LaAlO₃ crystallized in a perovskite lattice, (001) film at -1% biaxial strain, space group I4/mcm by HSE06 on r2SCAN+rVV10 geometries (remark: not checked against measurements) → calculated energy band gap 4.81 eV
amorphous Si3N4 with 4.3 NH2 and 4.3 NH per nm², butylsilane adsorbed, 1.16 nm² cell by r2SCAN+rVV10 (remark: one patch of a glass that a learned potential made; the slab has a lower form) → adsorption-induced change in cell dipole moment, positive with the positive end outward -0.09 e Å, vibrational zero-point term in the adsorption energy 0.03 eV, entropy of adsorption in the harmonic approximation at 250 °C and 1 bar -176 J/(mol K)
SiO₂(101) (α-cristobalite, 4.9 single silanols/nm²), band of the Si-O stretch of OH bonded to Si (mixed with the motion of the slab's own bonds; the lower in wavenumber of 2 such; one mode per cell) at the reacting site after the step O-H* + SiPh(OMe)3 → O-SiPh(OMe)2* + MeOH, 1.6 nm² cell by r2SCAN+rVV10 (remark: such values missed their lab check in r2SCAN+rVV10; the product may have lower forms) → harmonic frequency ω 955 cm⁻¹, ω_harm (D in place of H) 957 cm⁻¹
intact H₂ molecule in the interstitial space of amorphous In–Ga–Zn oxide (In/Ga/Zn = 2/1/2), mean over sites beside voids by DFT-HSE06 (remark: a learned potential made the glass; not checked against measurements) → lowest single-hop barrier for H₂ dissociation into a metal-bound H and a hydroxyl in charge state 0 0.40 eV, lowest single-hop migration barrier of H₂ in charge state 0 0.73 eV